Computed values

Formula	Functional	Minimum atom–atom distance between film and substrate [Å]	Interfacial dipole shift [eV]
fcc Au(111)/cubic C(100), coincidence cell 3	r2SCAN+rVV10	2.15	-0.123